1. Hf3NbFe8 (P3m1, no. 156), +1.6% uniaxial strain along [0001]: DFT (PBE) mean transverse strain -0.407 %